First-principles data

crystal & space group & functional & result \\
\hline
LaCo2AlC & Cmcm & r²SCAN & mean Bader atomic volume of lanthanum 19.5 Å^3; mean Bader atomic volume of cobalt 17.0 Å^3; mean Bader atomic volume of aluminum 9.9 Å^3; mean Bader atomic volume of carbon 12.3 Å^3 \\
B1 Te2 Y5 & Pbam, No. 55 & r2SCAN+rVV10 & saturation magnetisation μ_0M_s 0.052 T; DOS spin polarization at E$_F$ -5 % \\